Simulation summary

Task: estimate the r2SCAN result for an O atom (bonded to 2 Ga and 1 Zn; 3.56 Å from the defect) at interstitial H (charge -1; as H on metal; nearest metals Zn at 1.7 Å, In at 1.9 Å, Zn at 2.6 Å, Ga at 2.8 Å and Ga at 3.0 Å) in amorphous InGaZnO4 generated with a cooling rate of 270 K/ps (remark: not checked against measurements; a learned potential made the glass; usually not the lowest form at this charge; without the cell's charged background, about 0.2 eV higher per unit of positive charge; with the core hole its sign may differ).
Answer: initial-state contribution to the O 1s binding energy shift from the average over O atoms in the defect-free film 0.18 eV and initial-state contribution to the O 1s binding energy shift, referenced to the same atom with no defect present -0.08 eV

Q: What does r2SCAN give for an O atom (bonded to 1 Ga and 3 Zn; 3.79 Å from the defect) at interstitial H (charge -1; as H on metal; nearest metals Zn at 1.7 Å, In at 1.9 Å, Zn at 2.5 Å, In at 2.9 Å and Zn at 3.2 Å) in amorphous In-Ga-Zn oxide (In:Ga:Zn = 1:1:4) (remark: not checked against measurements; a learned potential made the glass; usually not the lowest form at this charge; without the cell's charged background, about 0.2 eV higher per unit of positive charge; with the core hole its sign may differ)?
A: The initial-state contribution to the O 1s binding energy shift from the average over O atoms in the defect-free film is 0.65 eV and the initial-state contribution to the O 1s binding energy shift, referenced to the same atom with no defect present is 0.12 eV.

Task: estimate the r2SCAN result for an O atom (bonded to 3 In and 1 Zn; 2.85 Å from the defect) at an O vacancy holding one H (charge +1; as H on metal; the missing O was bonded to 3 In and 1 Zn; nearest metals In at 1.9 Å, In at 2.2 Å, In at 2.3 Å, Ga at 3.5 Å and Zn at 3.5 Å) in amorphous In-Ga-Zn oxide (In:Ga:Zn = 2:1:1) (remark: not checked against measurements; a learned potential made the glass; includes a lasting rearrangement of the glass; without the cell's charged background, about 0.2 eV higher per unit of positive charge; with the core hole its sign may differ).
Answer: initial-state contribution to the O 1s binding energy shift from the average over O atoms in the defect-free film 0.25 eV and initial-state contribution to the O 1s binding energy shift, referenced to the same atom with no defect present 0.32 eV

Q: What does r2SCAN give for an O atom (bonded to 3 In and 1 Zn; 3.27 Å from the defect) at interstitial H (charge +1; as a hydroxyl; nearest metals Zn at 2.4 Å, In at 2.5 Å, Zn at 2.5 Å, In at 2.6 Å and In at 2.6 Å) in amorphous InGaZnO_x (In/Ga/Zn molar ratio 4/2/3) (remark: not checked against measurements; a learned potential made the glass; without the cell's charged background, about 0.2 eV higher per unit of positive charge; with the core hole its sign may differ)?
A: The initial-state contribution to the O 1s binding energy shift from the average over O atoms in the defect-free film is 0.36 eV and the initial-state contribution to the O 1s binding energy shift, referenced to the same atom with no defect present is 0.10 eV.

Q: What does r2SCAN give for an O atom (bonded to 2 Ga and 1 Zn; 2.92 Å from the defect) at an O vacancy holding two H (charge 0; as two H on metals; the missing O was bonded to 3 Ga; nearest metals Ga at 1.9 Å, Ga at 2.0 Å, Ga at 2.4 Å, Ga at 3.3 Å and Ga at 3.4 Å) in amorphous gallium zinc oxide with an atomic Ga:Zn ratio of 2:1 (remark: not checked against measurements; a learned potential made the glass; with the core hole its sign may differ)?
A: The initial-state contribution to the O 1s binding energy shift from the average over O atoms in the defect-free film is 0.19 eV and the initial-state contribution to the O 1s binding energy shift, referenced to the same atom with no defect present is -0.13 eV.

Task: estimate the r2SCAN result for an O atom (bonded to 2 In and 1 Ga; 2.14 Å from the defect) at interstitial H (charge -1; as a hydroxyl; nearest metals Ga at 2.3 Å, In at 2.5 Å, In at 2.5 Å, In at 2.8 Å and Ga at 2.9 Å) in amorphous InGaZnO_x (In/Ga/Zn molar ratio 3/1/1) (remark: not checked against measurements; a learned potential made the glass; it may ionize in a larger cell; metals trap two of the electrons, and in HSE06 such forms are almost never as stable as charge +1; includes a lasting rearrangement of the glass; without the cell's charged background, about 0.2 eV higher per unit of positive charge; with the core hole its sign may differ).
Answer: initial-state contribution to the O 1s binding energy shift from the average over O atoms in the defect-free film -0.51 eV and initial-state contribution to the O 1s binding energy shift, referenced to the same atom with no defect present -0.45 eV

Q: What does r2SCAN give for an O atom (bonded to 3 In; 1.81 Å from the defect) at interstitial H (charge -1; as a hydroxyl; nearest metals In at 2.5 Å, In at 2.5 Å, In at 2.8 Å, In at 3.0 Å and In at 3.1 Å) in amorphous In-Ga oxide (In:Ga = 3:1) (remark: not checked against measurements; a learned potential made the glass; it may ionize in a larger cell; metals trap two of the electrons, and in HSE06 such forms are almost never as stable as charge +1; includes a lasting rearrangement of the glass; without the cell's charged background, about 0.2 eV higher per unit of positive charge; with the core hole its sign may differ)?
A: The initial-state contribution to the O 1s binding energy shift from the average over O atoms in the defect-free film is 0.11 eV and the initial-state contribution to the O 1s binding energy shift, referenced to the same atom with no defect present is 0.46 eV.

Task: estimate the r2SCAN result for an O atom (bonded to 3 In; 3.90 Å from the defect) at interstitial H (charge -1; as a hydroxyl; nearest metals In at 2.5 Å, In at 2.8 Å, In at 2.8 Å, Ga at 2.8 Å and Zn at 2.9 Å) in amorphous InGaZnO_x (In/Ga/Zn molar ratio 10/1/1) (remark: not checked against measurements; a learned potential made the glass; it may ionize in a larger cell; metals trap two of the electrons, and in HSE06 such forms are almost never as stable as charge +1; includes a lasting rearrangement of the glass; without the cell's charged background, about 0.2 eV higher per unit of positive charge; with the core hole its sign may differ).
Answer: initial-state contribution to the O 1s binding energy shift from the average over O atoms in the defect-free film -0.67 eV and initial-state contribution to the O 1s binding energy shift, referenced to the same atom with no defect present -0.51 eV

Task: estimate the r2SCAN result for an O atom (bonded to 1 In and 3 Zn; 3.01 Å from the defect) at an O vacancy (charge 0; the missing O was bonded to 1 In and 3 Zn; nearest metals Zn at 1.7 Å, In at 1.9 Å, Zn at 1.9 Å, Zn at 2.2 Å and Zn at 3.0 Å) in amorphous indium zinc oxide with an atomic In:Zn ratio of 1:3 (remark: not checked against measurements; a learned potential made the glass; it may ionize in a larger cell; with the core hole its sign may differ).
Answer: initial-state contribution to the O 1s binding energy shift from the average over O atoms in the defect-free film 0.15 eV and initial-state contribution to the O 1s binding energy shift, referenced to the same atom with no defect present -0.04 eV

Q: What does r2SCAN give for an O atom (bonded to 1 In and 2 Ga; 2.71 Å from the defect) at an O vacancy (charge +2; the missing O was bonded to 2 In and 1 Ga; nearest metals In at 2.1 Å, Ga at 2.5 Å, In at 2.6 Å, In at 3.2 Å and In at 3.3 Å) in amorphous indium gallium oxide with an atomic In:Ga ratio of 1:1 (remark: not checked against measurements; a learned potential made the glass; includes a lasting rearrangement of the glass; without the cell's charged background, about 0.2 eV higher per unit of positive charge; with the core hole its sign may differ)?
A: The initial-state contribution to the O 1s binding energy shift from the average over O atoms in the defect-free film is 0.07 eV and the initial-state contribution to the O 1s binding energy shift, referenced to the same atom with no defect present is 0.03 eV.

Task: estimate the r2SCAN result for an O atom (bonded to 1 In and 2 Zn; 3.86 Å from the defect) at interstitial H (charge -1; as H on metal; nearest metals In at 1.8 Å, Ga at 2.2 Å, Zn at 2.3 Å, In at 3.1 Å and In at 3.3 Å) in amorphous In-Ga-Zn oxide (In:Ga:Zn = 3:1:2) (remark: not checked against measurements; a learned potential made the glass; usually not the lowest form at this charge; without the cell's charged background, about 0.2 eV higher per unit of positive charge; with the core hole its sign may differ).
Answer: initial-state contribution to the O 1s binding energy shift from the average over O atoms in the defect-free film -0.49 eV and initial-state contribution to the O 1s binding energy shift, referenced to the same atom with no defect present -0.04 eV

Q: What does r2SCAN give for an O atom (bonded to 1 Ga and 3 Zn; 3.12 Å from the defect) at an O vacancy (charge +2; the missing O was bonded to 2 Ga and 2 Zn; nearest metals Zn at 1.6 Å, Zn at 2.1 Å, Ga at 2.4 Å, Ga at 2.9 Å and Zn at 3.1 Å) in amorphous gallium zinc oxide with an atomic Ga:Zn ratio of 1:2 (remark: not checked against measurements; a learned potential made the glass; includes a lasting rearrangement of the glass; without the cell's charged background, about 0.2 eV higher per unit of positive charge; with the core hole its sign may differ)?
A: The initial-state contribution to the O 1s binding energy shift from the average over O atoms in the defect-free film is 0.40 eV and the initial-state contribution to the O 1s binding energy shift, referenced to the same atom with no defect present is -0.08 eV.

Q: What does r2SCAN give for an O atom (bonded to 3 Ga; 2.72 Å from the defect) at an O vacancy holding one H (charge -1; as H on metal; the missing O was bonded to 3 Ga; nearest metals Ga at 1.1 Å, Ga at 1.6 Å, Ga at 2.5 Å, Ga at 3.1 Å and Ga at 3.4 Å) in glassy Ga2O3 (remark: not checked against measurements; a learned potential made the glass; metals trap two of the electrons, and in HSE06 such forms are almost never as stable as charge +1; without the cell's charged background, about 0.2 eV higher per unit of positive charge; with the core hole its sign may differ)?
A: The initial-state contribution to the O 1s binding energy shift from the average over O atoms in the defect-free film is 0.45 eV and the initial-state contribution to the O 1s binding energy shift, referenced to the same atom with no defect present is 0.25 eV.

Task: estimate the r2SCAN result for an O atom (bonded to 1 In and 2 Ga; 2.96 Å from the defect) at interstitial H (charge -1; as H on metal; nearest metals Ga at 1.6 Å, In at 2.5 Å, Ga at 3.0 Å, Ga at 3.2 Å and Ga at 3.5 Å) in amorphous In-Ga oxide (In:Ga = 1:5) (remark: not checked against measurements; a learned potential made the glass; usually not the lowest form at this charge; without the cell's charged background, about 0.2 eV higher per unit of positive charge; with the core hole its sign may differ).
Answer: initial-state contribution to the O 1s binding energy shift from the average over O atoms in the defect-free film -0.42 eV and initial-state contribution to the O 1s binding energy shift, referenced to the same atom with no defect present -0.06 eV

Task: estimate the r2SCAN result for an O atom (bonded to 2 In and 2 Zn; 3.49 Å from the defect) at an O vacancy (charge +2; the missing O was bonded to 3 In; nearest metals In at 2.3 Å, In at 2.5 Å, In at 3.0 Å, In at 3.2 Å and In at 3.3 Å) in amorphous In-Ga-Zn oxide (In:Ga:Zn = 5:1:6) (remark: not checked against measurements; a learned potential made the glass; includes a lasting rearrangement of the glass; without the cell's charged background, about 0.2 eV higher per unit of positive charge; with the core hole its sign may differ).
Answer: initial-state contribution to the O 1s binding energy shift from the average over O atoms in the defect-free film 0.07 eV and initial-state contribution to the O 1s binding energy shift, referenced to the same atom with no defect present 0.28 eV

Q: What does r2SCAN give for an O atom (bonded to 1 In and 3 Zn; 2.58 Å from the defect) at an O vacancy holding two H (charge 0; as two H on metals; the missing O was bonded to 2 In and 2 Zn; nearest metals Zn at 2.1 Å, Zn at 2.2 Å, In at 2.2 Å, In at 2.5 Å and Zn at 3.5 Å) in amorphous InGaZnO_x (In/Ga/Zn molar ratio 1/1/2) (remark: not checked against measurements; a learned potential made the glass; with the core hole its sign may differ)?
A: The initial-state contribution to the O 1s binding energy shift from the average over O atoms in the defect-free film is 0.62 eV and the initial-state contribution to the O 1s binding energy shift, referenced to the same atom with no defect present is 0.18 eV.

Q: What does r2SCAN give for an O atom (of a hydroxyl; neighbours Zn at 2.10 Å (which has 4 O), In at 2.19 Å (6 O), In at 2.19 Å (5 O); H at 0.995 Å; 0.99 Å from the defect) at interstitial H (charge -1; as a hydroxyl; nearest metals In at 2.6 Å, Zn at 2.7 Å, In at 2.7 Å, In at 2.7 Å and In at 2.8 Å) in amorphous InGaZnO_x (In/Ga/Zn molar ratio 2/1/2) (remark: not checked against measurements; a learned potential made the glass; it may ionize in a larger cell; metals trap two of the electrons, and in HSE06 such forms are almost never as stable as charge +1; includes a lasting rearrangement of the glass; without the cell's charged background, about 0.2 eV higher per unit of positive charge; with the core hole its sign may differ)?
A: The initial-state contribution to the O 1s binding energy shift from the average over O atoms in the defect-free film is 0.57 eV and the initial-state contribution to the O 1s binding energy shift, referenced to the same atom with no defect present is 1.39 eV.

Q: What does r2SCAN give for an O atom (bonded to 2 Ga; 3.14 Å from the defect) at an O vacancy holding one H (charge -1; as H on metal; the missing O was bonded to 3 Ga; nearest metals Ga at 1.5 Å, Ga at 1.7 Å, Ga at 1.9 Å, Ga at 3.3 Å and Ga at 3.5 Å) in amorphous gallium zinc oxide with an atomic Ga:Zn ratio of 5:1 (remark: not checked against measurements; a learned potential made the glass; metals trap two of the electrons, and in HSE06 such forms are almost never as stable as charge +1; without the cell's charged background, about 0.2 eV higher per unit of positive charge; with the core hole its sign may differ)?
A: The initial-state contribution to the O 1s binding energy shift from the average over O atoms in the defect-free film is -0.84 eV and the initial-state contribution to the O 1s binding energy shift, referenced to the same atom with no defect present is 0.07 eV.

Task: estimate the r2SCAN result for an O atom (bonded to 2 In and 1 Zn; 3.17 Å from the defect) at an O vacancy (charge +2; the missing O was bonded to 2 In and 2 Zn; nearest metals Zn at 2.5 Å, Zn at 2.5 Å, In at 2.5 Å, In at 3.0 Å and Zn at 3.1 Å) in amorphous InGaZnO_x (In/Ga/Zn molar ratio 2/1/3) (remark: not checked against measurements; a learned potential made the glass; without the cell's charged background, about 0.2 eV higher per unit of positive charge; with the core hole its sign may differ).
Answer: initial-state contribution to the O 1s binding energy shift from the average over O atoms in the defect-free film -0.29 eV and initial-state contribution to the O 1s binding energy shift, referenced to the same atom with no defect present -0.12 eV

Task: estimate the r2SCAN result for an O atom (bonded to 4 Zn; 3.30 Å from the defect) at an O vacancy holding one H (charge -1; as H on metal; the missing O was bonded to 4 Zn; nearest metals Zn at 1.8 Å, Zn at 1.9 Å, Zn at 2.1 Å, Zn at 2.7 Å and Zn at 3.1 Å) in amorphous indium zinc oxide with an atomic In:Zn ratio of 1:5 (remark: not checked against measurements; a learned potential made the glass; it may ionize in a larger cell; metals trap two of the electrons, and in HSE06 such forms are almost never as stable as charge +1; without the cell's charged background, about 0.2 eV higher per unit of positive charge; with the core hole its sign may differ).
Answer: initial-state contribution to the O 1s binding energy shift from the average over O atoms in the defect-free film 0.22 eV and initial-state contribution to the O 1s binding energy shift, referenced to the same atom with no defect present -0.11 eV

Q: What does r2SCAN give for an O atom (bonded to 1 In and 2 Ga; 2.74 Å from the defect) at interstitial H (charge -1; as H on metal; nearest metals Ga at 1.5 Å, Ga at 2.1 Å, In at 2.8 Å, Ga at 2.8 Å and In at 2.9 Å) in amorphous In-Ga oxide (In:Ga = 1:2) (remark: not checked against measurements; a learned potential made the glass; usually not the lowest form at this charge; without the cell's charged background, about 0.2 eV higher per unit of positive charge; with the core hole its sign may differ)?
A: The initial-state contribution to the O 1s binding energy shift from the average over O atoms in the defect-free film is -0.28 eV and the initial-state contribution to the O 1s binding energy shift, referenced to the same atom with no defect present is -0.11 eV.

Task: estimate the r2SCAN result for an O atom (bonded to 4 In; 3.90 Å from the defect) at interstitial H (charge +1; as a hydroxyl; nearest metals Zn at 2.3 Å, In at 2.6 Å, In at 2.7 Å, In at 2.8 Å and In at 2.8 Å) in amorphous indium zinc oxide with an atomic In:Zn ratio of 2:1 (remark: not checked against measurements; a learned potential made the glass; without the cell's charged background, about 0.2 eV higher per unit of positive charge; with the core hole its sign may differ).
Answer: initial-state contribution to the O 1s binding energy shift from the average over O atoms in the defect-free film 0.14 eV and initial-state contribution to the O 1s binding energy shift, referenced to the same atom with no defect present 0.01 eV

Task: estimate the r2SCAN result for an O atom (neighbours Ga at 1.85 Å (which has 4 O), Ga at 1.96 Å (4 O), In at 2.11 Å (6 O); 3.69 Å from the defect) at interstitial H (charge -1; as H on metal; nearest metals Zn at 1.6 Å, Ga at 1.8 Å, In at 3.1 Å, Ga at 3.2 Å and Ga at 3.2 Å) in amorphous InGaZnO_x (In/Ga/Zn molar ratio 1/2/1) (remark: not checked against measurements; a learned potential made the glass; usually not the lowest form at this charge; without the cell's charged background, about 0.2 eV higher per unit of positive charge; with the core hole its sign may differ).
Answer: initial-state contribution to the O 1s binding energy shift from the average over O atoms in the defect-free film -0.74 eV and initial-state contribution to the O 1s binding energy shift, referenced to the same atom with no defect present -0.64 eV

Task: estimate the r2SCAN result for an O atom (bonded to 1 In and 3 Zn; 3.66 Å from the defect) at interstitial H (charge +1; as a hydroxyl; nearest metals Zn at 2.4 Å, In at 2.5 Å, Zn at 2.6 Å, In at 2.6 Å and In at 2.7 Å) in amorphous indium zinc oxide with an atomic In:Zn ratio of 1:1 (remark: not checked against measurements; a learned potential made the glass; without the cell's charged background, about 0.2 eV higher per unit of positive charge; with the core hole its sign may differ).
Answer: initial-state contribution to the O 1s binding energy shift from the average over O atoms in the defect-free film 0.06 eV and initial-state contribution to the O 1s binding energy shift, referenced to the same atom with no defect present 0.02 eV

Q: What does r2SCAN give for an O atom (bonded to 1 In, 1 Ga and 1 Zn; 3.74 Å from the defect) at interstitial H (charge -1; as H on metal; nearest metals Zn at 1.6 Å, Zn at 1.7 Å, Ga at 2.3 Å, Zn at 2.8 Å and In at 3.1 Å) in amorphous InGaZnO_x (In/Ga/Zn molar ratio 1/3/6) (remark: not checked against measurements; a learned potential made the glass; usually not the lowest form at this charge; without the cell's charged background, about 0.2 eV higher per unit of positive charge; with the core hole its sign may differ)?
A: The initial-state contribution to the O 1s binding energy shift from the average over O atoms in the defect-free film is -0.49 eV and the initial-state contribution to the O 1s binding energy shift, referenced to the same atom with no defect present is -0.06 eV.

Q: What does r2SCAN give for an O atom (bonded to 2 Ga and 2 Zn; 3.34 Å from the defect) at an O vacancy (charge +2; the missing O was bonded to 1 In, 1 Ga and 2 Zn; nearest metals In at 2.4 Å, Zn at 2.5 Å, Zn at 2.8 Å, Ga at 3.0 Å and Ga at 3.3 Å) in amorphous InGaZnO_x (In/Ga/Zn molar ratio 1/3/2) (remark: not checked against measurements; a learned potential made the glass; without the cell's charged background, about 0.2 eV higher per unit of positive charge; with the core hole its sign may differ)?
A: The initial-state contribution to the O 1s binding energy shift from the average over O atoms in the defect-free film is 0.66 eV and the initial-state contribution to the O 1s binding energy shift, referenced to the same atom with no defect present is -0.11 eV.